Calculated properties

Within PBEsol, tetragonal BaFCl [#129] is found to have an electron effective mass m* of 0.54 m_e.

Within PBE, rhombohedral SbAsFeGaO$_{6}$ [#146] (1 + 1 superlattice) (remark: not the ground state; doubtful) is found to have an electron effective mass m* of 1.60 m_e.

Within mBJ, tetragonal ordered AlSb$_{0.5}$As$_{0.5}$ [#115] (2 + 2 superlattice) is found to have an electron effective mass m* of 0.25 m_e.

Within PBE, Ga3PAsSb [Cm] is found to have an electron effective mass m* of 0.04 m_e.

Within optB88-vdW, orthorhombic ordered ZnSe$_{0.5}$S$_{0.5}$ [#31] is found to have an electron effective mass m* of 0.12 m_e.